Calculated properties

According to r2SCAN, the 193Ir Mössbauer parameters of Sn4IrNi in P4/mmm has an Ir isomer shift δ (vs. Ir metal) of -0.27 mm/s.
According to r2SCAN, Sn4AgPt3Y2 in P-4m2 has a mean Y Bader volume of 17.6 Å3, a mean Pt Bader volume of 26.9 Å3, a mean Ag Bader volume of 20.1 Å3 and a mean Sn Bader volume of 20.9 Å3.
At the r2SCAN+rVV10 level, RbK3Pt2As2 in Pm shows a mean Rb Bader volume of 26.4 Å3, a mean K Bader volume of 21.4 Å3, a mean Pt Bader volume of 30.5 Å3 and a mean As Bader volume of 33.4 Å3.
At the r2SCAN level, Zn5PtCa2 in Cmcm shows a shear modulus μ of 21.4 GPa, a Young's modulus (Y) of 58.1 GPa, a Poisson's ratio of 0.36, a D_calc of 6.53 g/cm3, a bulk modulus under hydrostatic loading of 66.8 GPa and a Ranganathan–Ostoja-Starzewski anisotropy index of 1.7.
At the r2SCAN level, Sc8GeSe4S3 in R-3m shows a germanium electric field gradient (V_zz) of 0.21 ×10²¹ V/m², an asymmetry parameter of the electric field gradient at Ge of 0.00, a magnitude of the Ge quadrupole coupling constant of 0.983 MHz, a highest Ge NQR frequency of 0.164 MHz, a sulfur electric field gradient (V_zz) of 0.62 ×10²¹ V/m² and an asymmetry parameter of the electric field gradient at S of 0.44.
According to r2SCAN+U, Rb3Zn2NiF9 in P-3m1 has a formation energy relative to the convex hull of 2 meV per atom and a D_calc of 4.97 g/cm3.
According to HSE06, MoV4S8 in P63/mmc has a theoretical band gap in one spin channel of 0.63 eV.
At the HSE06 level, Bi2O7Se in P1 shows a theoretical direct band gap of 1.84 eV and a theoretical band gap in the presence of spin-orbit coupling of 1.63 eV.
According to r2SCAN+U, Fe3PuB4O12 in C2 has a shortest B–O bond length of 1.37 Å, a shortest Fe–O bond length of 1.96 Å and a shortest Pu–O bond length of 2.39 Å.
According to r2SCAN, Ru5Hf2B2Sb in P4/mbm has an absorptive part of the interband relative permittivity at 0.5 eV of 18, an absorptive part of the interband relative permittivity at 0.75 eV of 12, an absorptive part of the interband relative permittivity at 1 eV of 13, an absorptive part of the interband relative permittivity at 1.25 eV of 12, an absorptive part of the interband relative permittivity at 1.5 eV of 13 and an absorptive part of the interband relative permittivity at 2 eV of 19.
According to r2SCAN shifted to the HSE06 gap + SOC, MgPb2SrCl8 in P2/m has an E_onset (direct absorption, α = 1/μm) of 4.18 eV, a theoretical absorption onset relative to the band gap of 0.26 eV, an E_onset (direct absorption, α = 10/μm) of 4.37 eV, an α at 589 nm (direct transitions only) of 0.00 per μm and a maximum theoretical PV efficiency for a 0.5-micrometer-thick absorber (direct absorption only) of 0.0 %.
At the r2SCAN level, IrRhLa2Ge4 in Amm2 shows a density of states at the Fermi level with spin-orbit coupling of 0.45 per eV per atom.